Computed values

Formula	Method	Remark	Result
interface of β-(AlxGa1−x)2O3 (x = 0.375) with β-(AlxGa1−x)2O3 (x = 0.125) grown on β-Al0.75Ga1.25O3(−201)	a dielectric-dependent hybrid+SOC	-	conduction band offset of β-Al0.25Ga1.75O3 with respect to β-Al0.75Ga1.25O3 -0.410 eV; theoretical bandgap of β-Al0.75Ga1.25O3 5.946 eV; theoretical bandgap of β-Al0.25Ga1.75O3 5.419 eV
interface of InxGa1−xSb (x = 0.4375) with InxAl1−xSb (x = 0.4375) grown on In0.4375Al0.5625Sb(001)	HSE06+SOC	-	conduction band offset of In0.4375Al0.5625Sb with respect to In0.4375Ga0.5625Sb 0.660 eV; valence band offset of In0.4375Ga0.5625Sb with respect to In0.4375Al0.5625Sb 0.277 eV; theoretical bandgap of In0.4375Ga0.5625Sb 0.180 eV; theoretical bandgap of In0.4375Al0.5625Sb 1.117 eV
Hg0.5Mg0.5Se0.125Te0.875/In0.75Al0.25As0.125Sb0.875 on InSb(110)	HSE06+SOC	this method failed a lab check: barrier for electrons	conduction band offset of In0.75Al0.25As0.125Sb0.875 with respect to Hg0.5Mg0.5Se0.125Te0.875 -0.338 eV
interface of YAlxSc1−xO3 (x = 0.5) with potassium tantalate grown on SrTiO3(001)	a dielectric-dependent hybrid+SOC	this method failed a lab check: barrier for electrons	conduction band offset of KTaO3 with respect to YAl0.5Sc0.5O3 -2.961 eV
interface of AlAs1−xSbx (x = 0.6875) with Hg0.375Zn0.625S0.25Se0.75 grown on InP(110)	HSE06+SOC	this method failed a lab check: barrier for electrons	conduction band offset of Hg0.375Zn0.625S0.25Se0.75 with respect to AlAs0.3125Sb0.6875 -0.923 eV
GaSb/In0.1875Al0.4375Ga0.375Sb on GaSb(001)	HSE06+SOC	-	conduction band offset of In0.1875Al0.4375Ga0.375Sb with respect to GaSb 0.343 eV; valence band offset of GaSb with respect to In0.1875Al0.4375Ga0.375Sb 0.127 eV; theoretical bandgap of GaSb 0.589 eV; theoretical bandgap of In0.1875Al0.4375Ga0.375Sb 1.059 eV
In0.6875Al0.3125As0.75P0.25/InP on InP(001)	HSE06+SOC	-	conduction band offset of InP with respect to In0.6875Al0.3125As0.75P0.25 -0.071 eV; valence band offset of In0.6875Al0.3125As0.75P0.25 with respect to InP 0.219 eV; theoretical bandgap of In0.6875Al0.3125As0.75P0.25 1.236 eV; theoretical bandgap of InP 1.384 eV
interface of AlxGa1−xAs (x = 0.0625) with In0.5Al0.125Ga0.375P grown on GaAs(001)	HSE06+SOC	-	conduction band offset of In0.5Al0.125Ga0.375P with respect to Al0.0625Ga0.9375As 0.199 eV; valence band offset of Al0.0625Ga0.9375As with respect to In0.5Al0.125Ga0.375P 0.505 eV; theoretical bandgap of Al0.0625Ga0.9375As 1.373 eV; theoretical bandgap of In0.5Al0.125Ga0.375P 2.077 eV